First-principles data

Q: What does r2SCAN give for Cu migration by the vacancy mechanism in CoSi2 (space group Fm-3m) (on Si's site, paired with a vacancy of Si) (remark: this method missed its lab check; a structure wasn't relaxed in its final electronic state)?
A: The diffusion activation energy at constant vacancy concentration is 1.31 eV.

Q: What does PBEsol on r²SCAN geometries give for Al diffusion by exchange with a vacancy in moly disilicide (MoSi2) (space group I4/mmm) (on Si's site, paired with a vacancy of Si) (remark: the same calculation in r2SCAN missed its lab check; may not be converged with the cell's size)?
A: The diffusion activation energy at constant vacancy concentration is 0.71 eV.